DFT results

Task: estimate the r2SCAN result for TiWB2 [Pmc2_1].
Answer: modulus of rigidity (G) 238 GPa, E 562 GPa, negative ratio of transverse to axial strain 0.18, mass per unit volume 10.3 g cm⁻³, bulk modulus 294 GPa and universal anisotropic index 0.05